Calculated properties

Calculations on Cl on O's site in amorphous InGaZnO4 (at an O site originally bonded to Zn at 1.91 Å, In at 2.16 Å, In at 2.16 Å, In at 2.29 Å) with HISS (remark: a learned potential made the glass; not checked against measurements; one site in one model) yield an energy of the oxygen vacancy filling reaction with half a molecule of Cl2 (defect charge 0 unfilled and +1 filled, Fermi level at the conduction band minimum, negative if favoured) of -1.05 eV and an energy of the oxygen vacancy filling reaction with half a molecule of Cl2 (defect charge +2 unfilled and +1 filled, Fermi level at the conduction band minimum, negative if favoured) of -2.61 eV.